Computed values

1. H/Si(111) at a coverage of one H on every top-layer Si atom, etch step (*Si)SiH2(OH) + H2O(g) → *SiH + SiH2(OH)2(g) (H2O breaking the last Si-Si back bond), 1.15 nm² cell: RPBE//r²SCAN+rVV10 (remark: not checked against measurements) E_ads of the reactant (negative if bound) -0.14 eV, reaction energy from separated reactants to separated products -0.92 eV, reaction energy ΔEr (free reactants to adsorbed products, desorption excluded) -0.75 eV, desorption energy of the gas-phase product -0.17 eV
2. pristine mixed-dimer-terminated InP(001)-2×4, reaction Zn(CH3)2(g) → ZnCH3* + CH3* (dissociative adsorption; ZnCH3 goes to the P atom and CH3 to the In atom) at the two atoms of one dimer (bare In and bare P), 2.77 nm² cell: r²SCAN+rVV10 (remark: not checked against measurements) reactant adsorption energy (negative if bound) -0.60 eV, reaction energy with the separated reactants as the zero of energy, to the product -1.17 eV
3. α-cristobalite SiO2(101) with 4.9 single silanols per nm², reaction B-O-H* + Hf(NMe2)4 → B-O-Hf(NMe2)3* + HNMe2 (next cycle's ligand exchange; following O-H* + BCl3 → O-BCl2* + HCl and then O-BCl2* + H2O → O-BCl(OH)* + HCl and then O-BCl(OH)* + H2O → O-B(OH)2* + HCl; the grafted B is bonded to one O of the surface), 1.63 nm² cell: rev-vdW-DF2//r²SCAN+rVV10 (remark: not checked against measurements) reactant adsorption energy (negative if bound) -1.70 eV, reaction energy from separated reactants to separated products -0.90 eV, overall reaction energy at the best site found, separated reactants to separated products -1.22 eV, E(adsorbed products) − E(separated reactants), before desorption -2.53 eV, product desorption energy 1.63 eV
4. otherwise hydrogen-covered silicon (001)-(2×1) surface, reaction Ge2H6(g) → Ge2H5* + H* (dissociative adsorption; Ge2H5 goes to the Ge atom and H to the Si atom) at the two atoms of one dimer (bare Si and bare Ge), 2.36 nm² cell: r²SCAN+rVV10 (remark: not checked against measurements) reactant adsorption energy (negative if bound) -0.55 eV, reaction energy with the separated reactants as the zero of energy, to the product -2.42 eV
5. hydrogen-passivated germanium (110) surface, reaction PH3(g) + H* → PH2* + H2(g) (exchange with a surface group; the two bonds swap partners) at a surface Ge atom, 1.36 nm² cell: RPBE//r²SCAN+rVV10 (remark: not checked against measurements) reactant adsorption energy (negative if bound) 0.07 eV, reaction energy from separated reactants to separated products -0.01 eV, E(adsorbed products) − E(separated reactants), before desorption 0.00 eV, product desorption energy -0.01 eV
6. fluorinated α-Al2O3(0001) with 15.3 F/nm², ligand transfer F* + AlCl(CH3)2 → Cl* + AlF(CH3)2, which hands Cl to a top Al atom (originally bonded to 3 O and 3 F; already with 2 Cl in place of as many F), 1.37 nm² cell: rev-vdW-DF2//r²SCAN+rVV10 (remark: not checked against measurements) reactant adsorption energy before reaction (negative means binding) -0.36 eV